Within PBEsol + non-self-consistent spin-orbit coupling on rescaled r²SCAN geometries, a free-standing 3.02 nm thick (0001) film of MoP (P-6m2) (19 atomic layers, both faces Mo-terminated, with 5.5 F atoms/nm² adsorbed in an ordered layer on the top face, 300 K, current along [1-100]) (remark: not checked against measurements) is found to have a ballistic conductance per width of 22.8 G₀/nm, a ballistic conductance per cross-sectional area of 0.589 ×10¹⁵ S/m², a ratio to the bulk's ballistic conductance per area of 0.951, a ratio to the bulk's conductivity (at the same constant relaxation time) of 0.609 and a ratio to the clean film's ballistic conductance (along the same crystal direction) of 0.947.